Computed values

crystal & space group & system & theory & remark & result \\
\hline
aqueous conversion of [WO(H2PO4)2(OH)2(H2O)] (distorted octahedral, singlet, ligand bound by 2 phosphoryl O, protonated at phosphoryl O ×4) to [WO2(H2PO4)(H3PO4)(OH)(H2O)] (octahedral, singlet, ligand bound by 2 phosphoryl O, protonated at phosphoryl O ×5) & - & balanced by liquid water; ligand, in any protonation state: phosphate & ωB97M-V/SMD//B3LYP-D4 with no outer waters & not checked against measurements & Gibbs energy change under standard-state conditions at 25 °C -4.1 kJ/mol \\
gaseous Fe(CO)4(OH2) & - & name: aquatetracarbonyliron & ωB97X-D3(BJ) & - & largest C–Fe–O bond angle 180 ° \\
Mg-doped antipolar orthorhombic Pbca ZrO₂ with 3.12% Mg on the cation sites and 1.56% charge-compensating O vacancies on the O sites & - & clamped to the polar phase's (111) plane at +3% biaxial strain, in its own lowest orientation, one quasi-random Zr31MgO63 cell & r²SCAN+rVV10 & - & effective coordination number of Mg 5.6; average bond length of Mg 2.161 Å; effective coordination number of Zr 6.6; average bond length of Zr 2.164 Å; effective coordination number of O 3.4; average bond length of O 2.164 Å \\
Al₃Ni & Pnma, no. 62 & stoichiometric crystal & r²SCAN + transition-state theory with r²SCAN vibrations & this method missed its lab check on diffusion in compounds; leaves out a mechanism that could be faster; a lower path may exist & Arrhenius activation energy of the a-axis mass-transport diffusion coefficient of complete formula units (not a tracer coefficient) at 300 °C 2.56 eV; common logarithm of the a-axis net-transport diffusivity (not the tracer value) of whole formula units in cm²/s at 100 °C -34.5; common logarithm of the a-axis net-transport diffusivity (not the tracer value) of whole formula units in cm²/s at 300 °C -22.4; common logarithm of the a-axis net-transport diffusivity (not the tracer value) of whole formula units in cm²/s at 400 °C -19.1; pre-exponential D0 of the net-transport diffusivity of entire formula units in the a direction (not a tracer diffusivity) 1 cm²/s; ΔV* for diffusion of whole formula units ∥ a (net transport, not tracer) 0.27 atomic volumes \\